DFT results

## Ge₂SiC (space group P3m1, #156), (112̄0)-oriented surface, 3.5 Å thick layer
r²SCAN results
remark: doubtful: it includes the strain energy of another functional's geometry
surface energy per unit area: 0.42 J/m^2

## HfZr (space group R3̄m, #166), (101̄0)-oriented surface, 3.6 Å thick layer
GGA-PBE results
surface energy per unit area: 1.73 J/m^2

## CsCNS (space group Pnma, #62), (100)-oriented surface, 11.9 Å thick layer
GGA-PBE results
surface energy per unit area: 0.11 J/m^2

## beta-Si3N4 (space group P63/m), (0001) surface, 4.4 Å film
non-SCC DFTB (tight binding) results
surface energy per unit area: 1.64 J/m^2
observed: Si3N4 (phase not stated): mean surface energy = 1.8 J/m² (powder, clean, not oxidised)

## InAlGa₂S₆ (space group Cm, #8), (010)-oriented surface, 7.4 Å thick layer
GGA-PBEsol results
surface energy per unit area: 0.52 J/m^2

## InGaPAs (space group R3m, #160), (112̄0)-oriented surface, 8.1 Å thick layer
PET-MAD-S 1.6 (machine-learned potential) results
surface energy per unit area: 0.56 J/m^2

## D023-ZrGa₃, (100)-oriented surface, 10.0 Å thick layer
WC results
remark: doubtful: it includes the strain energy of another functional's geometry
surface energy per unit area: 1.52 J/m^2

## NaYAgIn (space group P4mm, #99), (110)-oriented surface, 10.3 Å thick layer
r²SCAN results
remark: doubtful: it includes the strain energy of another functional's geometry
surface energy per unit area: 0.66 J/m^2

## Nb5CN4 (space group I4/m), (110) surface, 4.9 Å film
r²SCAN results
remark: doubtful: it includes the strain energy of another functional's geometry
surface energy per unit area: 1.87 J/m^2

## CuInTe2 (space group I-42d), (110) surface, 8.9 Å film
GGA-PBEsol results
remark: doubtful: it includes the strain energy of another functional's geometry
surface energy per unit area: 0.43 J/m^2

## ferroelectric LiTaO₃ (space group R3c, #161), (112̄0)-oriented surface, 5.2 Å thick layer
revPBE results
remark: doubtful: it includes the strain energy of another functional's geometry
surface energy per unit area: 0.87 J/m^2

## hcp Au (space group P6₃/mmc, #194), (0001)-oriented surface, 9.6 Å thick layer
GGA-PBE results
remark: doubtful: the k-mesh, or the interpolation on it, may be too coarse
surface energy per unit area: 0.71 J/m^2
observed: Au (Fm-3m): mean surface energy = 1.41 J/m² (near melting point)